- CaTiO3–CaZrO3 perovskite superlattice with (111) orientation, 2 and 2 cation planes in turn, stress-free, space group Pc, pseudocubic axes a ≤ b ≤ c, single domain at 0 K and fixed strain: PBEsol (remark: the same calculation in r2SCAN+rVV10 missed its lab check; r2SCAN+rVV10 overestimates undoped CaTiO3's permittivity) smallest principal component of the static permittivity tensor 75.3, middle eigenvalue of the static dielectric tensor 95.8, static dielectric constant κ along the highest-permittivity principal axis 113
- (Mg, W) co-doped CaTiO3 perovskite (1 Mg and 1 W on Ti sites per 8 f.u.), most favorable arrangement found, cell and ions relaxed, space group P1, pseudo-cubic axes with a ≤ b ≤ c, monodomain fixed-strain response at 0 K: LDA (remark: the same calculation in r2SCAN+rVV10 missed its lab check; functionals disagree over twofold along one direction; the cell is polar, so this may be a frozen ferroelectric's response; r2SCAN+rVV10 overestimates undoped CaTiO3's permittivity) smallest principal component of the static permittivity tensor 105, middle eigenvalue of the static dielectric tensor 139, static dielectric constant κ along the highest-permittivity principal axis 148
- perovskite polymorph of GdScO3, (110) epilayer, biaxial strain 0%, SG P-1, pseudocubic a ≤ b, single domain, T = 0 K, const. strain: PBEsol (remark: not checked against measurements) smallest principal component of the static permittivity tensor 22.1, middle eigenvalue of the static dielectric tensor 26.7, static dielectric constant κ along the highest-permittivity principal axis 30.4
- Ruddlesden-Popper Sr4Ti3O10 in which La occupies 2 of the Sr sites and Sc occupies 2 of the Ti sites in each 2-formula-unit cell, most stable configuration found, fully relaxed (zero stress), space group P1, RP cell axes ordered a ≤ b, single domain, clamped, 0 K: LDA (remark: the same calculation in r2SCAN+rVV10 missed its lab check; the Ruddlesden-Popper cell can't hold tilts that may lower it) smallest principal component of the static permittivity tensor 24.6, middle eigenvalue of the static dielectric tensor 66.9, static dielectric constant κ along the highest-permittivity principal axis 84.9